According to r2SCAN, a substitutional arsenic impurity at the titanium site in δ′-Ti2N (1 in every 20 substituted) has a mean density of states in a window of roughly ±0.4 eV centred on EF of 0.504 states/eV per atom.
According to r²SCAN+SOC, C substituting for As (site 7 of 8) in InAl3B4As8 (Cm) (1 in 24) has a mean density of states in a window of roughly ±0.4 eV centred on EF of 0.084 states/eV per atom.
At the r2SCAN level, La2Ni3PtSi2Ge2 (I212121) shows a mean density of states in a window of roughly ±0.4 eV centred on EF of 0.556 states/eV per atom and an excess enthalpy over a mechanical mixture of P-4m2 La2Ni3PtGe4 and P-4m2 La2Ni3PtSi4 of 2.974 meV per atom.
According to PBEsol, a neutral tungsten-site vacancy in SnRh6W (P4/mmm) (32-site supercell) has a mean density of states in a window of roughly ±0.4 eV centred on EF of 0.897 states/eV per atom.
According to HSE06+D3(BJ), 1T-ZrTe2 (P-3m1) has a mean density of states in a window of roughly ±0.4 eV centred on EF of 0.178 states/eV per atom.
According to vdW-DF-cx, a substitutional ruthenium impurity at the iridium site (5-fold site) in Ir5Ge7 (I4mm) (1 in every 15 substituted) has a mean density of states in a window of roughly ±0.4 eV centred on EF of 0.405 states/eV per atom.
According to PBEsol, a substitutional ruthenium impurity at the nickel site in Cu3Au-type Ni3Mn (1 in every 24 substituted) has a mean density of states in a window of roughly ±0.4 eV centred on EF of 1.101 states/eV per atom, a spin polarisation near the Fermi level of 19.34 %, a total magnetization of the cell of 34.02 Bohr magnetons and a max. atomic spin moment ms of 3.021 Bohr magnetons.
According to r2SCAN, a neutral tin-on-silicon antisite (site 4 of 4) in Sn3Si4 (C2/m) (42-site supercell) has a mean density of states in a window of roughly ±0.4 eV centred on EF of 0.027 states/eV per atom.
According to HSE06, a neutral bismuth-on-copper antisite (4-fold site) in BiCu7O12 (Im-3) (40-site supercell) has a mean density of states in a window of roughly ±0.4 eV centred on EF of 0.247 states/eV per atom.
According to r2SCAN, Ti4SbN2S (P-6m2) has a mean density of states in a window of roughly ±0.4 eV centred on EF of 0.466 states/eV per atom.
At the r2SCAN level, a substitutional cadmium impurity at the zirconium site in ZrSi2 (C2/c) (1 in every 10 substituted) shows a mean density of states in a window of roughly ±0.4 eV centred on EF of 0.217 states/eV per atom.
At the PBEsol level, a substitutional nickel impurity at the palladium site in Sn3Au2Pd (R-3c) (1 in every 4 substituted) shows a mean density of states in a window of roughly ±0.4 eV centred on EF of 0.387 states/eV per atom.
At the r²SCAN+D4 level, a neutral native silver interstitial in Ag6Sr2Ba (P6/mmm) (27-site supercell) shows a mean density of states in a window of roughly ±0.4 eV centred on EF of 0.383 states/eV per atom.
According to HISS, a neutral aluminum-site vacancy (site 2 of 2) in Al3Y9N2 (P-3m1) (28-site supercell) has a mean density of states in a window of roughly ±0.4 eV centred on EF of 0.628 states/eV per atom.
At the PBEsol level, a neutral oxygen-site vacancy in Zr6NO2 (Pnnm) (36-site supercell) shows a mean density of states in a window of roughly ±0.4 eV centred on EF of 0.615 states/eV per atom.
At the HISS level, neutral hydrogen at an interstitial site in IrTiGe (Pnma) (24-site supercell) shows a mean density of states in a window of roughly ±0.4 eV centred on EF of 0.460 states/eV per atom.